ZnSnS₂, In_Sn center in a sheet, dopant: In, 11.1% by HSE (remark: doubtful) → electron affinity 5.2 eV
tetragonal ordered KBr₀.₅I₀.₅(110) surface (#123), d_slab = 5.9 Å by PBE+rVV10L (remark: doubtful: it includes the strain energy of another functional's geometry) → surface energy γ 0.2 J/m2
monoclinic ordered Sn₀.₂₅Ge₀.₅Si₀.₂₅ (#8) by GGA-PBE → heat of formation 0.1 eV per atom
monoclinic NbTaSc₂O₈ (#3) by PBE0 → calculated electronic band gap 6.0 eV